Computed values

[r²SCAN] (010)-oriented orthorhombic Ni₅Ge surface [Cmmm], 10.4 Å thick (remark: doubtful): electron work function = 4.90 eV
[WC] VWFe₂, (110) slab, ~8 Å thick, outermost Fe replaced by Ru: electron work function = 4.67 eV